Simulation summary

Formula  Symmetry  Case  Theory  Remark  Result
Nb3AsP2  C2  +0.8% biaxial strain in the (100) plane  r²SCAN  doubtful: the k-mesh, or the interpolation on it, may be too coarse  shortest distance from As to its first shell of neighbours 2.588 Å
AsSb3Se3Te3  Cm  -  PBE+D3(BJ)  -  shortest distance from As to its first shell of neighbours 2.570 Å; longest distance from As to its first shell of neighbours 2.673 Å
Ni2PAsS2  P21, No. 4  -  GGA-PBE  -  shortest distance from As to its first shell of neighbours 2.309 Å; longest distance from As to its first shell of neighbours 2.391 Å
In5AlP4As2  Cm, No. 8  -  GGA-PBEsol  -  shortest distance from As to its first shell of neighbours 2.468 Å; longest distance from As to its first shell of neighbours 2.608 Å